formula; symmetry; functional; enthalpy of formation [eV per atom]; observed
KBaLaWO6; F-43m, #216; r2SCAN meta-GGA; -2.90; -
Nb5GaSb2; I4/mcm, #140; r2SCAN meta-GGA; -0.39; -
Cs2TlGdO4; P21, #4; r2SCAN meta-GGA; -1.90; -
U3Fe2Si7; Cmmm, #65; DFT (PBE); -0.45; -
Ni5SbO8; Immm, #71; r2SCAN+U; -1.25; -
C4N4Se; Cmcm, #63; r2SCAN+rVV10; 0.54; -
SrPtP; P-6m2, #187; r2SCAN+rVV10; -1.23; -
LiZnSbO3; P-1, #2; r2SCAN+U; -1.78; -
LiCa2Ag; Fm-3m, #225; r2SCAN meta-GGA; -0.14; -
FeB-type hafnium monosilicide; Pnma, #62; DFT (PBE); -0.81; formation enthalpy -142.26 kJ/mol, or -0.73719 eV/atom
rock-salt lutetium monotelluride; -; DFT (PBE); -1.04; -
ThUSb4; P4mm, #99; r2SCAN+rVV10; -0.73; -
VBr2Cl; Fddd, #70; r2SCAN+U+rVV10; -1.19; -
NaLa2IrO6; P21/c, #14; DFT (PBE); -2.27; -
FeNi2Pt; P4/mmm, #123; r2SCAN+rVV10; -0.24; -
AgGeI3; P3m1; r2SCAN+D4; -0.24; -